Simulation summary

Within r2SCAN molecular dynamics, the recoil ejection of HfF from the surface of rearranged form of amorphous HfO2 with F, then modified (O replaced by 2 F: 3.3 per nm²) (centre-of-mass kick of 15.31 eV on HfF along the outward normal, anchored by 1 Hf-O and 5 Hf-F bonds, Hf 2.21 Å under the highest atom, 1.19 nm² cell, 0 K, one trajectory, fragment defined as the kicked atoms plus attached ligands, excluding any that came off) (remark: may be off, as the trajectory didn't conserve energy well; a learned potential made the glass) is found to have a magnetic moment within the departing fragment's atomic spheres (at 140.55 fs) of 0.00 μB, a magnetic moment within the departing fragment's atomic spheres (at 164.54 fs) of 0.00 μB, a magnetic moment within the departing fragment's atomic spheres (at 188.53 fs) of 0.00 μB, a magnetic moment within the departing fragment's atomic spheres (at 209.53 fs) of 0.00 μB and a magnetic moment within the departing fragment's atomic spheres (at 236.53 fs) of 0.00 μB.
Within r2SCAN molecular dynamics, the recoil ejection of SiI from the surface of I-modified (100) Si (2×1 reconstruction, starting termination of one H per dimer atom, 3.4 I-for-H substitutions per nm²) (kick along the outward normal to the group SiI as a whole, which has 3 Si-Si bonds to the surface and whose Si lies 2.27 Å below the highest atom, 1.18 nm² cell at 0 K, one trajectory after a recoil of 31.27 eV, the departing fragment being the kicked atoms with any ligands that hung on them, less any that have broken away) is found to have a magnetic moment within the departing fragment's atomic spheres (at 8.52 fs) of 0.00 μB, a magnetic moment within the departing fragment's atomic spheres (at 17.23 fs) of 0.00 μB, a magnetic moment within the departing fragment's atomic spheres (at 26.04 fs) of 0.00 μB, a magnetic moment within the departing fragment's atomic spheres (at 34.98 fs) of 0.38 μB, a magnetic moment within the departing fragment's atomic spheres (at 44.04 fs) of 0.08 μB and a magnetic moment within the departing fragment's atomic spheres (at 53.25 fs) of 0.00 μB.
Within r2SCAN molecular dynamics, the recoil ejection of W from the surface of surface obtained by adding 7.1 F atoms per nm² to bare W(110) (kick along the outward normal to the W atom, which has 10 W-W and 2 W-F bonds to the surface and lies 1.55 Å below the highest atom, 0.85 nm² cell at 0 K, one trajectory after a recoil of 11.98 eV, the departing fragment being the kicked atoms with any ligands that hung on them, less any that have broken away) is found to have a magnetic moment within the departing fragment's atomic spheres (at 15.68 fs) of 0.00 μB, a magnetic moment within the departing fragment's atomic spheres (at 33.09 fs) of 1.43 μB, a magnetic moment within the departing fragment's atomic spheres (at 51.88 fs) of 2.72 μB, a magnetic moment within the departing fragment's atomic spheres (at 74.77 fs) of 3.22 μB, a magnetic moment within the departing fragment's atomic spheres (at 97.65 fs) of 3.33 μB and a magnetic moment within the departing fragment's atomic spheres (at 127.07 fs) of 3.84 μB.
Within r2SCAN molecular dynamics, the recoil ejection of SiCl2 from the surface of 9.7 nm⁻² geminal-silanol α-quartz SiO2(0001) modified by Cl replacement of OH at 6.3 nm⁻² (27.9 eV kick of the SiCl2 group as a whole away from the surface along its normal, attached through 2 Si-O bonds, Si 3.86 Å below the topmost atom, 1.44 nm² cell at 0 K, one trajectory, fragment = kicked atoms with any co-departing ligands, minus dropped ones) is found to have a magnetic moment within the departing fragment's atomic spheres (at 7.34 fs) of 0.00 μB, a magnetic moment within the departing fragment's atomic spheres (at 14.81 fs) of 0.00 μB, a magnetic moment within the departing fragment's atomic spheres (at 22.57 fs) of 0.00 μB, a magnetic moment within the departing fragment's atomic spheres (at 32.3 fs) of 0.00 μB, a magnetic moment within the departing fragment's atomic spheres (at 44.27 fs) of 0.03 μB and a magnetic moment within the departing fragment's atomic spheres (at 54.77 fs) of 0.42 μB.
Within r2SCAN molecular dynamics, the recoil ejection of Br from the surface of initially bare Al(111), then modified (added Br: 3.6 per nm²) (kick along the outward normal to the Br atom, which has 1 Br-Al bond to the surface and is outermost, 0.83 nm² cell at 0 K, one trajectory after a recoil of 3.5 eV, the departing fragment being the kicked atoms with any ligands that hung on them, less any that have broken away) is found to have a magnetic moment within the departing fragment's atomic spheres (at 21.15 fs) of 0.00 μB, a magnetic moment within the departing fragment's atomic spheres (at 39.6 fs) of 0.00 μB, a magnetic moment within the departing fragment's atomic spheres (at 66.87 fs) of 0.00 μB, a magnetic moment within the departing fragment's atomic spheres (at 107.4 fs) of 0.00 μB, a magnetic moment within the departing fragment's atomic spheres (at 150.17 fs) of 0.00 μB and a magnetic moment within the departing fragment's atomic spheres (at 193.02 fs) of 0.00 μB.